Simulation summary

## Cu2GeSe3 (space group Cmc21), (010) surface, 10.1 Å film
HISS results
VBM depth below vacuum: 5.85 eV

## Cu2Al3 (space group P-3m1), Ni substituting for Cu, 1 in 12
DFT-LDA results
remark: doubtful: it includes the strain energy of another functional's geometry
substitution energy: -1.45 eV

## Hf4IrAs (space group P4/mcc, No. 124), (101) surface, 6.3 Å film
GGA-PBEsol results
density of states within about 0.2 eV of the Fermi energy: 0.941 states/eV per atom

## Pt2CuIn (space group I4/mmm, No. 139), neutral point defect V_{Cu}, 32-atom cell
r²SCAN+SOC results
density of states within about 0.4 eV of the Fermi energy: 0.319 states/eV per atom